Calculated properties

Calculations on 800 °C-grown ZnSe + 11% ZnTe alloy (anion share 0.5, As dopant at 10^17.3 atoms/cm³) with VASP (PBEsol with hybrid band edges) yield a log₁₀(p/cm⁻³) of 12.13, a log₁₀ of the solubility C$_{sol}$ in cm⁻³ of 16.55 and a μ − μ$_{sat}$ of 0.206 eV.
With HSE (33% exact exchange) defect energies in mass action, we obtain for zinc-doped InP with a dopant concentration of 10^16.72 cm⁻³, grown at 850 °C and anion share 0.48 a log₁₀(p/cm⁻³) of 16.71, a log₁₀ of the solubility C$_{sol}$ in cm⁻³ of 19.36 and a μ − μ$_{sat}$ of -0.839 eV.
Calculations on MoS$_2$ grown in a hydrogen ambient (10^−3.5 bar, 925 °C, anion share 0.7) with Nb at a doping level of 10^20.7 cm⁻³ and given a post-growth anneal at 425 °C with VASP (PBEsol with hybrid band edges) (remark: hydrogen from H2 or its compound with the anion, whichever gives it the lower chemical potential) yield a log₁₀(p/cm⁻³) of 20.70, a log₁₀ of the solubility C$_{sol}$ in cm⁻³ of 20.44 and a μ − μ$_{sat}$ of 0.285 eV.
Calculations on a 4H-SiC crystal grown in hydrogen (10^−1 bar, 2200 °C, anion share 1) with Al incorporated at 10^17.8 cm⁻³ and then heat-treated at 1200 °C with our DFT code (r2SCAN) (remark: hydrogen from H2 or its compound with the anion, whichever gives it the lower chemical potential) yield a log₁₀(p/cm⁻³) of 17.31, an acceptor depth of 0.160 eV, a log10 of the compensating charge density in cm⁻³ of 13.73 and a μ − μ$_{sat}$ of -2.09 eV.
With VASP (PBEsol with hybrid band edges), we obtain for MoS2 with 15% WS2, doped with 10^17.95 cm⁻³ P, grown at 650 °C with anion share 0.67 a log₁₀(p/cm⁻³) of 16.43, a log₁₀ of the solubility C$_{sol}$ in cm⁻³ of 16.95 and a μ − μ$_{sat}$ of 0.315 eV.
Calculations on silicon–germanium with 10% germanium content, doped with gallium to 10^15.5 atoms/cm³ and antimony to 10^16 atoms/cm³ and annealed at 300 °C following growth at 900 °C in a hydrogen ambient of 10^−1 bar with VASP (PBEsol with hybrid band edges) yield a log₁₀(p/cm⁻³) of 6.002, an acceptor depth of 0.0396 eV, a log10 of the compensating charge density in cm⁻³ of 16 and a μ − μ$_{sat}$ of -0.784 eV.
Calculations on niobium-doped WS$_2$ with a dopant concentration of 10^19.6 cm⁻³, grown at 600 °C and anion share 0 with our DFT code (r2SCAN) yield a log₁₀(p/cm⁻³) of 19.17, an acceptor depth of 0.110 eV and a μ − μ$_{sat}$ of -0.0811 eV.
Calculations on GaAs grown in a hydrogen ambient (10^−2 bar, 1000 °C, anion share 0.4) with Zn at a doping level of 10^20.5 cm⁻³ and given a post-growth anneal at 500 °C with VASP (PBEsol with hybrid band edges) yield a log₁₀(p/cm⁻³) of 20.20, a log₁₀ of the solubility C$_{sol}$ in cm⁻³ of 20.13 and a μ − μ$_{sat}$ of 0.106 eV.
Calculations on GaSb grown in a hydrogen ambient (10^−2.5 bar, 550 °C, anion share 0.22) with Ge at a doping level of 10^19.7 cm⁻³ and given a post-growth anneal at 375 °C with our DFT code (r2SCAN) yield a log₁₀(p/cm⁻³) of 19.71, a log10 of the compensating charge density in cm⁻³ of 14.14, a log₁₀ of the solubility C$_{sol}$ in cm⁻³ of 20.51 and a μ − μ$_{sat}$ of -0.419 eV.
Calculations on Ga-doped (10^19.8 cm⁻³) SiGe with x_Ge = 8% and a growth temperature of 900 °C with VASP (PBEsol with hybrid band edges) yield a log₁₀(p/cm⁻³) of 19.80, an acceptor depth of 0.0403 eV and a μ − μ$_{sat}$ of 0.0933 eV.
Calculations on beryllium-doped GaP with a dopant concentration of 10^19 cm⁻³, grown at 750 °C and anion share 0 with VASP (PBEsol) yield a log₁₀(p/cm⁻³) of 19.00, an acceptor depth of 0.0392 eV, a log10 of the compensating charge density in cm⁻³ of 13.78 and a μ − μ$_{sat}$ of -0.281 eV.
With VASP (PBEsol with hybrid band edges), we obtain for thallium-doped SnS with a dopant concentration of 10^18.5 cm⁻³, grown at 300 °C and anion share 1 a log₁₀(p/cm⁻³) of 18.57 and a μ − μ$_{sat}$ of -0.362 eV.
Calculations on (P, S)-codoped ZnTe (10^17 and 10^17.5 cm⁻³, respectively) grown at 700 °C and an anion share of 0.2 with VASP (PBEsol with hybrid band edges) yield a log₁₀(p/cm⁻³) of 16.96, a log10 of the compensating charge density in cm⁻³ of 13.61 and a μ − μ$_{sat}$ of -0.542 eV.
With VASP (PBEsol with hybrid band edges), we obtain for a solid solution of 40 mol% AlSb in GaSb, Be-doped at a level of 10^17.3 cm⁻³, grown under hydrogen (10^−3 bar, 450 °C, anion share 0.65) and thermally annealed at 350 °C a log₁₀(p/cm⁻³) of 17.26, a log10 of the compensating charge density in cm⁻³ of 12.54 and a μ − μ$_{sat}$ of -0.473 eV.
With VASP (PBEsol with hybrid band edges), we obtain for (Li, Ag)-codoped CuI (10^15 and 10^19.5 cm⁻³, respectively) grown at 350 °C and an anion share of 1 a log₁₀(p/cm⁻³) of 19.48, a log10 of the compensating charge density in cm⁻³ of 17.9, a log₁₀ of the solubility C$_{sol}$ in cm⁻³ of 21.44 and a μ − μ$_{sat}$ of -0.240 eV.
Calculations on magnesium-doped GaAs with a dopant concentration of 10^19.25 cm⁻³, grown at 1000 °C and anion share 0.65 with VASP (PBEsol) yield a log₁₀(p/cm⁻³) of 19.25, an acceptor depth of 0.0202 eV, a log₁₀ of the solubility C$_{sol}$ in cm⁻³ of 20.01 and a μ − μ$_{sat}$ of -0.366 eV.